First-principles data

Task: estimate the r2SCAN result for Au₅Gd₃O₁₂ (C2/c).
Answer: calculated band gap 1.31 eV

Task: estimate the PBE0 result for SrClF₃ (P6̄m2).
Answer: calculated band gap 5.84 eV

Q: What does r²SCAN+rVV10 give for MgZn2As2 (P-3m1)?
A: The calculated band gap is 0.49 eV.

Q: What does r2SCAN give for Y4Si3H4Br4F10 (P-1)?
A: The calculated band gap is 2.55 eV.

Q: What does HSE06 give for Ga₂ZnKP₃ (Ama2)?
A: The calculated band gap is 0.80 eV.

Task: estimate the DD-r²SCANH with spin-orbit coupling result for In₃MgLiP₄ (I222).
Answer: calculated band gap 1.97 eV

Q: What does r²SCAN+rVV10 give for CdGe₂Se₂ (P3̄m1)?
A: The calculated band gap is 0.00 eV.

Task: estimate the HSE06 result for Cu₇Na₅O₆ (Immm).
Answer: calculated band gap 2.37 eV

Q: What does HSE06 give for TiSnSi2Se6 (P-31c)?
A: The calculated band gap is 1.18 eV.

Q: What does an optimally tuned hybrid with spin-orbit coupling give for Ba3AlSb3 (Cmce)?
A: The calculated band gap is 0.99 eV.

Q: What does r2SCAN give for Mo₃W₂Mg₃N₁₀ (R3m)?
A: The calculated band gap is 0.52 eV.

Task: estimate the HSE06 result for GaGeAsS (P6̄m2).
Answer: calculated band gap 1.22 eV

Task: estimate the PBEsol result for NbZr₆YN₈ (Fm3̄m).
Answer: calculated band gap 0.00 eV

Task: estimate the HSE06 result for LiPtAsO5 (C2/c).
Answer: calculated band gap 4.00 eV

Q: What does r²SCAN+U give for Ni₅GeO₈ (R3̄m)?
A: The calculated band gap is 0.00 eV.

Task: estimate the HSE06 result for MgHgSb4 (F222).
Answer: calculated band gap 0.49 eV